Calculated properties

Q: What does B2GP-PLYP-D3(BJ)//ωB97X-D3(BJ) give for the gas-phase dissociative ionization e⁻ + Fe(CO)3(PH3) → Fe(CO)3 + PH3⁺ + 2 e⁻ (remark: not checked against measurements; a ground state's spin is unsure; spin-contaminated)?
A: The thermodynamic energy threshold E_thr at 0 K is 10.77 eV.

Task: estimate the CCSD(T)//ωB97X-D3(BJ) result for the gas-phase ion-pair formation e⁻ + CMe4 → tBu⁺ + CH3⁻ + e⁻ (parent molecule: neopentane) (remark: not checked against measurements).
Answer: thermodynamic energy threshold E_thr at 0 K 10.46 eV

Task: estimate the PBE0-D3(BJ)//ωB97X-D3(BJ) result for the gas-phase dissociative electron attachment e⁻ + InH2(hmds) → InH2 + hmds⁻ (hmds: bis(trimethylsilyl)amido) (remark: not checked against measurements).
Answer: thermodynamic energy threshold E_thr at 0 K 0.92 eV

Q: What does ωB97M-V//ωB97X-D3(BJ) give for the gas-phase dissociative ionization e⁻ + Si(NH2)(OMe) → Si(OMe)⁺ + NH2 + 2 e⁻ (remark: not checked against measurements)?
A: The thermodynamic energy threshold E_thr at 0 K is 10.54 eV.

Q: What does B2GP-PLYP-D3(BJ)//ωB97X-D3(BJ) give for the gas-phase dissociative ionization e⁻ + YCl3(OMe2) → YCl3 + Me2O⁺ + 2 e⁻ (remark: not checked against measurements)?
A: The thermodynamic energy threshold E_thr at 0 K is 11.34 eV.

Q: What does B2GP-PLYP-D3(BJ)//ωB97X-D3(BJ) give for the gas-phase ion-pair formation e⁻ + TaO(OMe)2 → TaO(OMe)⁺ + OCH3⁻ + e⁻ (remark: not checked against measurements)?
A: The thermodynamic energy threshold E_thr at 0 K is 10.73 eV.

Q: What does PBE0-D3(BJ)//ωB97X-D3(BJ) give for the gas-phase dissociative electron attachment e⁻ + ZnCl(OH) → Zn(OH)⁻ + Cl (remark: not checked against measurements)?
A: The thermodynamic energy threshold E_thr at 0 K is 2.94 eV.

Task: estimate the CCSD(T)//ωB97X-D3(BJ) result for the OH⁺ + SiF2 + 2e⁻ fragmentation channel of gas-phase SiF2(OH) under electron impact (remark: not checked against measurements).
Answer: thermodynamic energy threshold E_thr at 0 K 16.33 eV